Computed values

[HSE06 ΔSCF on r²SCAN+rVV10 geometries] hydroxyl-covered (0001) face of alpha-Al2O3 bearing 15.3 bridged OH groups per square nanometre, Cl atom (in Cl2HHfO; bonded to Hf; accepting an H bond from O; Cl-Hf 2.43 Å) of the adsorbed product of the step O-HfCl3* + H2O → O-HfCl2(OH)* + HCl (earlier: HfCl4 binds at O-H and loses Cl as HCl), coverage 0.73 per nm² (remark: its lab check passed, but had no case like this; the product may have lower forms): Cl 2p3/2 core-level binding energy (CLBE, from the surface's pre-adsorption vacuum level, aligned to one measured peak) = 203.03 eV
[scalar-relativistic Hartree-Fock] isolated system of one neutral iodine atom and one neutral bismuth atom, lowest electronic state found, spin-unrestricted (remark: unlike r2SCAN's): 2M_S at R = 0.6 Å = 2, 2M_S at R = 0.7 Å = 6, 2M_S at R = 0.8 Å = 6
[HSE06] monoclinic hafnium dioxide in P2_1/c, No. 14, interstitial H atom paired with O-site F, charge +1, spin 1/2, on the O site with 3 Hf at a mean 2.08 Å, about C1 symmetry, nucleus: Hf with 7 O at 2.05 to 2.24 Å, 3.34 Å from the atom with the most spin (remark: this charge is never the stable one): net spin within the atom's Voronoi cell = 0.030 electrons, PAW-sphere s spin population of the atom = 0.001 electrons, integrated d spin density inside the atomic PAW sphere = 0.029 electrons
[r2SCAN] amorphous In-Ga-Zn oxide (In:Ga:Zn = 5:1:3), O atom (bonded to 1 In, 1 Ga and 2 Zn; 2.59 Å from the defect) at an O vacancy holding one H (charge -1; as H on metal; the missing O was bonded to 1 Ga and 2 Zn; nearest metals In at 1.6 Å, In at 1.8 Å, Zn at 1.9 Å, Zn at 3.5 Å and In at 3.6 Å) (remark: not checked against measurements; a learned potential made the glass; it may ionize in a larger cell; metals trap two of the electrons, and in HSE06 such forms are almost never as stable as charge +1; without the cell's charged background, about 0.2 eV higher per unit of positive charge; with the core hole its sign may differ): O 1s BE shift (initial state only) vs. mean O BE of the defect-free film = -0.14 eV, change in the atom's initial-state O 1s binding energy on introducing the defect = -0.06 eV